DFT results

Q: What does r2SCAN on r2SCAN+rVV10 geometries give for an unsupported (101) nanosheet comprising 6 cationic layers of t-Hf$_{0.5}$Zr$_{0.5}$O$_{2}$ (P42/nmc) (indexed on a 3.6 × 3.6 × 5.2 Å cell, Hf and Zr in alternate planes, bare, doped with 2 Sm for Hf and 1 O vacancy per 45 Å² cell, dopants in the middle layers) (remark: not checked against measurements; the doped film is only metastable; includes a rearrangement of a face)?
A: The Sm substitution energy, bixbyite-structure Sm$_{2}$O$_{3}$ consumed and monoclinic HfO$_{2}$ produced is -0.189 eV per Sm and the magnitude of the dopant-induced change in the vacuum potential step across the slab is 0.49 eV.